Computed values

Calculations on interstitial F in Al4Sb3As (space group P-43m) (an ordered alloy) with r²SCAN+rVV10 yield a net atomic charge of F from Bader analysis, defect charge state +1 of -0.91 e and a net atomic charge of F from Bader analysis, defect charge state -1 of -1.00 e.